Simulation summary

We ran DFT-r2SCAN on one impact of a neutral 50 eV Ar atom on Si(100)-(2×1), with one F on each dimer atom (incident at 75° from the normal, on a line that passes 0.63 Å from F 1.5 Å above the top and 1.83 Å from F 1.5 Å above the top, slab at 0 K) (remark: not checked against measurements; an atom too slow to escape was removed all the same; one trajectory, not a mean) and found that its total-energy difference, final state (relaxed slab, departed species at rest) minus initial state (undisturbed slab, free projectile) is 8.85 eV.